At the DFT-PBE level, Si2GeN4 [P21/m] (-1% uniaxial strain along [100]) (remark: doubtful: it includes the strain energy of another functional's geometry) shows a strain energy per atom of 3.372 meV atom⁻¹.

At the DFT-PBE level, polar orthorhombic hafnium oxide [Pca2_1, No. 29] (-0.8% uniaxial strain along [010]) shows a strain energy per atom of 0.790 meV atom⁻¹ and a σ_uniaxial (tensile > 0) of -2.579 GPa.